Formula  Space group  System  Theory  Remark  ¹⁴N isotropic hyperfine coupling constant [MHz]  Nitrogen-14 anisotropic hyperfine parameter (A∥ − a)/2 [MHz]  ¹⁴N nuclear quadrupole coupling constant [MHz]  ∫(ρ↑ − ρ↓) dV over the atom's Voronoi cell [electrons]
beta-Si3N4  P6_3/m  gold at an interstitial site, charge -2, spin 1/2, about Cs symmetry, nucleus: N with 4 Si at 1.76 to 2.05 Å, 1.88 Å from the atom with the most spin  DD-PBE0 on HSE06 geometries  this charge is never the stable one  32.9  6.86  -0.92  0.128